* ferroelectric orthorhombic ZrO2 (space group Pca21) with 3.12% of the anion sites occupied by S, Zr32O62S2 supercell, zero stress: r2SCAN (remark: not checked against measurements) calculated E_gap (counting any defect levels) 2.86 eV
* bilayer of H-MoSeTe (Se-Mo-Te from the bottom) on H-MoSeTe (Te-Mo-Se from the bottom) in AbA BcB stacking, registry given bottom first, anions in caps: HSE06 on r²SCAN+rVV10 geometries (remark: not checked against measurements) calculated E_gap 1.10 eV